First-principles data

[HSE06] Be1 Se1 Te3 Zn3 in Pmm2: volume = 25.7 Å³/atom
[HSE06] Mg1 Se1 in P42/mnm: volume = 27.4 Å³/atom
[DD-r2SCANH] Br1 Cl1 H2 O2 Sn1 Sr1 in Cm: calculated band gap = 4.82 eV
[HSE06] C1 N1 Nb2 W2 in P3m1: density of states within about 0.2 eV of the Fermi level = 0.377 states/eV per atom, shear modulus (Hill average) = 146.5 GPa, Young's modulus (Hill average) = 376.7 GPa, elastic constant C11 = 500.1 GPa, elastic constant C12 = 152.0 GPa, elastic constant C13 = 206.6 GPa
[HISS] Mg2Cd in C2/c: density of states within about 0.2 eV of the Fermi level = 0.260 states/eV per atom
[LDA] Br1 Sb1 Se1 in P21/m: volume = 28.6 Å³/atom
[HSE06] B7 N5 P2 in I-4m2: calculated smallest direct gap = 2.046 eV
[r2SCAN] Cu1 Mg2 Pt5 in I4/mmm: lattice constant a = 5.572 Å, lattice constant c = 7.637 Å, density = 15.23 g/cm³, mean distance to the nearest neighbour = 2.743 Å